First-principles data

compound  space group  system  theory  remark  result  lab value
Si4Ge3Sn  Cm  -  HSE06  -  mean atomic volume 23 Å³/atom  -
Mg₃AlGaSe₆  R3m, rhombohedral  -  r2SCAN50+SOC  -  computed band gap 2.3 eV  -
GaAs  -  under uniaxial strain of +4.5% in the [001] direction, other dimensions fixed  PBEsol  -  computed band gap 0.0 eV  unstrained GaAs (F-43m): band gap = 1.42 eV (300 K, bulk)
Au₃Cu₂In  P-6m2, hexagonal  lattice fixed to that of Au₃Ag₂In  PBEsol  without LO-TO splitting  ω_max(Γ) 156 cm-1  -
PdZnIn₄  P4/mmm, tetragonal  -  r2SCAN  -  computed band gap 0.0 eV  -
AgSbF₆  R-3, rhombohedral  at 12 gigapascals  HSE06  -  computed band gap 3.8 eV  -
LaNiSn  P4/nmm, tetragonal  -  PBEsol  -  formation energy from the elements -0.4 eV per atom  -
CsAuZrF6  C2  -  WC  -  computed lowest direct bandgap 1.812 eV  -
SrAgAsO₄  Cmcm, orthorhombic  -  r2SCAN+D3(BJ)  -  mean atomic volume 15 Å³/atom  -
Cs₃AgAuCl₂Br₃  I4mm, tetragonal  -  MACE-MPA-0 (machine-learned potential)  -  highest zone-center phonon frequency of the computed cell 194.5 cm-1  -
MgCd₂Zn₂Te₅  Imm2, orthorhombic  -  TM  doubtful: it includes the strain energy of another functional's geometry  formation energy from the elements -0.4 eV per atom  -
Ga₂AsTe  R-3m, rhombohedral  -  PET-MAD-S 1.6 (machine-learned potential)  -  G_VRH 34.99 GPa; Hill-averaged Young's modulus 88.98 GPa; elastic stiffness c11 109.7 GPa; elastic stiffness c12 40.96 GPa; elastic stiffness c13 42.53 GPa; elastic stiffness c33 112.7 GPa  -
Pt₄SiP  R-3m, rhombohedral  -  r2SCAN+SOC  -  density of states within about 0.2 eV of the Fermi energy 0.667 states/eV per atom  -
Si₃CSn₂  Imm2, orthorhombic  (100)-plane biaxial strain: +1.5%, cell clamped out of plane  HSE06  -  density of states within about 0.2 eV of the Fermi energy 0.073 states/eV per atom; elastic strain energy 6.375 meV per atom; avg. in-plane stress (+ = tension) 3.184 GPa  -
LiSrSb  P-6m2  -  HSE06  -  computed lowest direct bandgap 1.562 eV  -
InGa₂AsSb₂  P3m1, trigonal  -2.4% equibiaxial strain in (0001)  SevenNet-0 (machine-learned potential)  -  elastic strain energy 7.246 meV per atom; avg. in-plane stress (+ = tension) -1.662 GPa  -
TaCuGe  P63/mmc  on the lattice of ZrCuGe  AM05  -  density of states within about 0.2 eV of the Fermi energy 0.429 states/eV per atom  -
LaAlSi  I41md  -  r2SCAN  -  mean atomic volume 23 Å³/atom  -
BeZn₅SSe₅  Pm, monoclinic  at 1.5 gigapascals  r2SCAN  -  a 6.731 Å; unit-cell parameter b 3.889 Å; unit-cell edge length c 9.540 Å; density ρ 5.072 g cm⁻³; ⟨d_NN⟩ 2.332 Å; shortest Be–neighbor distance in the first coordination shell 2.151 Å  -
TaB  Cmcm, orthorhombic  shear strain of +4.5% between the [100] and [010] directions  HSE03  -  softest optical mode frequency at q = 0 (negative if unstable) 165.1 cm-1  -
MoZnAl₂  I-4m2, tetragonal  -  optPBE-vdW  without LO-TO splitting  ω_max(Γ) 342 cm-1  -
SbO₂  C2/m, monoclinic  -  BEEF-vdW  -  formation energy from the elements -1.0 eV per atom  Sb2O4 (phase not stated): formation enthalpy = -213 kcal/mol (298 K)
SrCdO2  R-3m  -  vdW-DF-cx  doubtful  hole conductivity effective mass (directional harmonic mean) 0.994 m0  -
Ga2SbP  P-4m2  -  PBEsol  doubtful: the gap is so narrow that the bands may be crossed or inverted  computed band gap 0.1 eV  -
Cs₂SnCl₂I₂  I4/mmm, tetragonal  -  LDA  -  Debye temperature from elastic constants 120.9 K  -
Cd₂PtO₄  Pbam, orthorhombic  -  r2SCAN  -  computed band gap 1.0 eV  -
Sn5S4Se  R-3m  -  PET-OMAD-S (machine-learned potential)  -  formation energy from the elements -0.5 eV per atom  -
LaHfNbO₆  P-31c, trigonal  -  PBEsol  -  compression modulus 140 GPa  -
Pd₅CdP  P4/mmm, tetragonal  lattice fixed to that of Pd₅GaP  r2SCAN  -  ρ(300 K) 9 micro-ohm cm  -
CsK₃Au₂P₂  Pm, monoclinic  -  HSE06  -  computed lowest direct bandgap 1.462 eV  -
MgLaPd2Ga  I-4m2  -  MS2  -  computed band gap 0.0 eV  -
ZnGa4P4S  R3m  -  HSE06  -  computed lowest direct bandgap 2.402 eV  -